Computed values

| formula | system | method | remark | ΔBE(Ga 2p3/2) vs. the substrate peak [eV] |
|---|---|---|---|---|
| clean β-Ga2O3(010) surface | surface Ga atom (bonded to 3 O, and to N of the adsorbate; level with the adsorbate-free surface's top heavy atom) beside reacted SiH3(NiPr2) (split into C6H16NSi (on Ga and O) and H (on Ga)), adsorbed at a surface density of 0.73 × 10¹⁴ per cm² | PBEsol ΔSCF on r²SCAN+rVV10 geometries | its lab check passed, but had no case like this; the surface is metastable, as it has a lower form; other products may be lower | 0.57 |